| Compound | Space group | Theory | Calculated separation of the self-trapped hole level from the CBM (any SOC correction included in the gap) [eV] |
|---|---|---|---|
| Li3AsO4 | Pmn21 | derived from HSE06, and from the study of self-trapping (r2SCAN, with the carrier's self-interaction removed), with any spin-orbit correction | 4.18 |
| ZnH6C5O4 | P2/c | derived from HSE06, and from the study of self-trapping (r2SCAN+rVV10, with the carrier's self-interaction removed), with any spin-orbit correction | 4.84 |